Calculated properties

Q: What does TM give for Ru6Al4SiGe in C2/m?
A: The density of states N(E) averaged over approximately E_F ± 0.4 eV is 0.570 states/eV per atom.

Task: estimate the DFT (PBEsol) result for substitutional bromine on the tellurium site (Br_Te) in monoclinic PtSeTe in C2/m (1/12 substitution).
Answer: density of states N(E) averaged over approximately E_F ± 0.4 eV 0.373 states/eV per atom

Q: What does r2SCAN meta-GGA give for neutral titanium on the aluminum site (Ti_Al) in tetragonal Ti2Pt2Cu2InAl in P-4m2 (supercell size: 32 atoms)?
A: The density of states N(E) averaged over approximately E_F ± 0.4 eV is 0.412 states/eV per atom.

Q: What does SOGGA give for hexagonal Zr6IrTe2 in P-62m?
A: The density of states N(E) averaged over approximately E_F ± 0.4 eV is 0.718 states/eV per atom.

Task: estimate the r2SCAN+SOC result for YRh2GaSi in P4/nmm.
Answer: density of states N(E) averaged over approximately E_F ± 0.4 eV 0.536 states/eV per atom

Q: What does HSE12s give for substitutional lutetium on the yttrium site (Lu_Y) (site 2 of 4) in orthorhombic Y4CuSn8 in Pmm2 (1/8 substitution) (remark: doubtful)?
A: The density of states N(E) averaged over approximately E_F ± 0.4 eV is 0.302 states/eV per atom.

Q: What does r2SCAN meta-GGA give for substitutional copper on the silver site (Cu_Ag) in tetragonal MgAgSn in I4/mmm (1/10 substitution)?
A: The density of states N(E) averaged over approximately E_F ± 0.4 eV is 0.347 states/eV per atom.

Task: estimate the r2SCAN meta-GGA result for substitutional chromium on the hafnium site (Cr_Hf) in AlB2-type HfB2 in P6/mmm (1/8 substitution) (remark: doubtful).
Answer: density of states N(E) averaged over approximately E_F ± 0.4 eV 0.204 states/eV per atom, total spin magnetic moment of the cell 0.000 μ_B, max. atomic spin moment m_s 0.000 μ_B and near-E_F spin polarization 54.77 %